Calculated properties

The (110) surface of NbPd2 (I4/mmm) (9.4-Å-thick slab) was studied in DFT (PBEsol), where its density of states within about 0.2 eV of the Fermi energy equals 0.804 states/eV per atom. Within BLYP, Sr2IrGe (Amm2) is found to have a density of states within about 0.2 eV of the Fermi energy of 0.550 states/eV per atom and an average Fermi velocity of 4.105 10⁵ m/s. Within hybrid DFT (HSE06), the (110) surface of Sc4ZrAg5 (P4/mmm) (7.1 Å film) is found to have a density of states within about 0.2 eV of the Fermi energy of 0.864 states/eV per atom. Within hybrid DFT (HSE06), the (100) surface of Ag2CuSbTe4 (I-42m) (6.2-Å-thick slab) is found to have a density of states within about 0.2 eV of the Fermi energy of 0.393 states/eV per atom. Within MS0, Hf6SnC (R-3) is found to have a density of states within about 0.2 eV of the Fermi energy of 0.656 states/eV per atom. The (001) surface of La4RhIn (C2/c) (8.4-Å-thick slab) was studied in hybrid DFT (HSE06), where its density of states within about 0.2 eV of the Fermi energy equals 0.951 states/eV per atom. A (311)-oriented film of AuAl2 (approximately 13 Å thick) was studied in DFT (PBEsol), where its density of states within about 0.2 eV of the Fermi energy equals 0.445 states/eV per atom. The (001) surface of La2IrRhB2N2 (P-4m2) (22.5-Å-thick slab) was studied in DFT (r2SCAN), where its density of states within about 0.2 eV of the Fermi energy equals 0.219 states/eV per atom. A (100)-oriented film of Mg4PdAl (approximately 10 Å thick) was studied in hybrid DFT (HSE06) (remark: doubtful), where its density of states within about 0.2 eV of the Fermi energy equals 0.373 states/eV per atom. Within HSE12, the (0001) surface of VRh3 (P6_3/mmc) (12.8-Å-thick slab) is found to have a density of states within about 0.2 eV of the Fermi energy of 0.582 states/eV per atom. Within r²SCAN+D3(BJ), the (100) surface of Mg3Pt7 (C2/m) (20.8-Å-thick slab) is found to have a density of states within about 0.2 eV of the Fermi energy of 0.584 states/eV per atom. The (010) surface of PtNiCu2Al6 (Cm) (8.3-Å-thick slab) was studied in DFT (r2SCAN), where its density of states within about 0.2 eV of the Fermi energy equals 0.307 states/eV per atom. RuCo2Ag (P3m1) was studied in DFT (r2SCAN), where its density of states within about 0.2 eV of the Fermi energy equals 0.764 states/eV per atom, its average Fermi velocity equals 3.590 10⁵ m/s, its spin polarisation near the Fermi level equals -26.73 % and its largest on-site spin moment equals 1.995 Bohr magnetons. Within DFT (r2SCAN), the (110) surface of CaY2Cu (P4/mmm) (12.4-Å-thick slab) is found to have a density of states within about 0.2 eV of the Fermi energy of 0.906 states/eV per atom. The (001) surface of HfGaAl (P4/nmm) (14.0-Å-thick slab) was studied in r²SCAN+D3(BJ)-ATM, where its density of states within about 0.2 eV of the Fermi energy equals 0.509 states/eV per atom. The (100) surface of Ru4NiSi5 (C2/m) (5.9-Å-thick slab) was studied in DFT (PBEsol), where its density of states within about 0.2 eV of the Fermi energy equals 0.653 states/eV per atom.